Computed values

- gaseous HfCp(NH2)3, name: triamido(cyclopentadienyl)hafnium: ωB97X-D3(BJ) Hirshfeld partial charge on hafnium 0.65 e, Hirshfeld (stockholder) charge of coordinated cyclopentadienyl -0.03 e, charge on each amido ligand (Hirshfeld) -0.20 e
- gaseous Hf(MeCp)(NMe2)2⁻, singlet, anion of: bis(dimethylamido)(methylcyclopentadienyl)hafnium: ωB97X-D3(BJ) (remark: more diffuse functions might bind the anion more) Hirshfeld partial charge on hafnium 0.29 e, Hirshfeld charge of the methylcyclopentadienyl group -0.55 e, Hirshfeld charge q(NMe2) of each dimethylamido ligand -0.38 e